Calculated properties

According to r²SCAN, V₁₂RhGe₃ in Pmmm has a N(E_F) of 0.99 per eV per atom.
According to r²SCAN, Ba₃Cu₂Al₇ in R-3m has a N(E_F) of 0.43 per eV per atom.